Within r2SCAN+rVV10, Cu₂Bi₂YO₄Te₂ [I4/mmm, #139] is found to have a formation energy of -1.51 eV per atom.

Within DFT-r2SCAN, the Ca-Y-Ag-In compound CaY₂Ag₃In₃ [Amm2, #38] is found to have a shear modulus μ of 24.9 GPa, a Young's modulus of elasticity of 66.5 GPa, a Poisson's ratio (μ) of 0.33, a volumetric mass density of 6.99 g cm⁻³, a bulk modulus of 64.7 GPa and an AU of 6.5.

Within DFT-r2SCAN, the Nb-Rh-Pt compound Nb₂RhPt [P4/mmm, #123] is found to have a L* of 84, an a* coordinate in CIELAB color space of -1, a CIELAB b* (+ yellow, − blue) of 4 and a C* (CIELAB color) of 4.

Within DFT-r2SCAN, the Ni-Pd-Au-Sn compound NiPdAuSn [F4̄3m, #216] is found to have an interband contribution to ε2 at 3 eV of 9.8 and an interband contribution to ε2 at 5 eV of 6.9.

Within DFT-HSE06, Rb₂H₃PO₈Se [Pc, #7] is found to have a computed bandgap energy of 6.42 eV.

Within DFT-r2SCAN, Cs₃YP₂O₈ [P2₁, #4] is found to have an electron DOS effective mass of 0.51 m_e, a conduction-band effective DOS at 300 K of 9.1e+18 cm^-3, an energy distance from the lowest conduction band to the next of 0.70 eV, a density of states effective mass of holes of 15 m_e, an effective density of states at the valence band edge at 300 K of 1.5e+21 cm^-3 and a valence-band separation Ev1 − Ev2 of 0.00 eV.

ordered Rb₀.₅Li₀.₅LaO₂ [Cmcm, #63] was studied in DFT-HSE06, where its computed bandgap energy equals 4.67 eV.

the potassium neptunium plutonium bromide KNpPuBr₆ [P3̄1c, #163] was studied in r2SCAN+U, where its average Bader volume of K equals 23.4 Å³, its average Bader volume of Np equals 22.5 Å³, its average Bader volume of Pu equals 25.0 Å³ and its average Bader volume of Br equals 44.9 Å³.